First-principles data

formula, space group, system, theory, remark, electron band mass [mₑ]
tetragonal MgPb4SSe4, I4/m, (001) in-plane biaxial strain of -0.5%, DFT (PBEsol), -, 0.19
monoclinic SSc2Se2, C2/m, -, DFT (PBEsol), doubtful, 0.36